{"formula": "zinc-blende AlP", "case": "Mg interstitial, q = +2, no scattering by free electrons or holes", "xc": "r2SCAN + T-matrix and Boltzmann transport", "remark": "this method missed its lab check on dopants that give free carriers; the defect's scattering is probably a little low", "κph (T = 300 K, n_def = 1 × 10¹⁷ cm⁻³) [W/(m K)]": 106, "phonon thermal conductivity at 300 K and a defect density of 1 × 10¹⁸ cm⁻³ [W/(m K)]": 105, "lattice thermal conductivity (LTC) with 1 × 10^19 defects/cm^3 at T = 300 K [W/(m K)]": 95.7, "lattice heat conductivity for 1 × 10²⁰ defects per cubic centimetre at 300 K [W/(m K)]": 63.0, "lattice part of the thermal conductivity at 300 K with 1 × 10²¹ defects per cm³ [W/(m K)]": 28.4}
{"formula": "amorphous Ga-Zn-O with Ga:Zn = 5:1", "case": "Ga atom (bonded to 5 O; to 6 O without the defect; 3.96 Å from the defect) at an O vacancy (charge 0; the missing O was bonded to 2 Ga and 1 Zn; nearest metals Zn at 1.6 Å, Ga at 1.7 Å, Ga at 1.7 Å, Ga at 3.2 Å and Ga at 3.7 Å)", "xc": "DFT (r2SCAN)", "remark": "not checked against measurements; a learned potential made the glass; with the core hole its sign may differ", "Ga 1s BE shift (initial state only) vs. mean Ga BE of the defect-free film [eV]": -0.33, "initial-state Ga 1s core-level shift (CLS) from the same atom's binding energy in the pristine structure [eV]": -0.03}
{"formula": "siloxane-bridged (0001) face of α-quartz SiO2, starting bare, with an added HF loading of 3.5 per nm²", "case": "recoil ejection of SiF(OH) from the surface, SiF(OH) given 19.79 eV along the outward surface normal as one unit, bound by 2 Si-O bonds, Si 2.08 Å beneath the top atom, 1.44 nm² cell, T = 0 K, one MD run, leaving fragment counted as the kicked atoms and any ligands that stayed on them, without those that detached", "xc": "r2SCAN molecular dynamics", "retarding force on the leaving fragment at 7.01 fs [eV/Å]": 8.63, "retarding force on the leaving fragment at 14.2 fs [eV/Å]": 9.46, "retarding force on the leaving fragment at 23.18 fs [eV/Å]": 8.85, "retarding force on the leaving fragment at 35.92 fs [eV/Å]": 8.25, "retarding force on the leaving fragment at 66.17 fs [eV/Å]": -10.45, "retarding force on the leaving fragment at 119.6 fs [eV/Å]": -4.84}
{"formula": "H-covered Ge(001)-2×1", "case": "reaction SiH3(g) + H* → SiH4(g) (abstraction by a radical) at a surface Sn atom next to Ge, 2.56 nm² cell", "xc": "HSE06-D3(BJ)//r2SCAN+rVV10 with a ωB97M-V cluster correction", "remark": "r2SCAN+rVV10 missed its lab check on barriers; no saddle was found", "overall kinetic barrier for reaction and desorption (largest cumulative climb between any state and a later one) [eV]": 0.29}